Computed values

triclinic Na2LiInBr2Cl4 [No. 1] by HSE (remark: doubtful: it includes the strain energy of another functional's geometry) → mixing enthalpy with respect to R3 Na2LiInBr6 and R3 Na2LiInCl6 0.393 meV/atom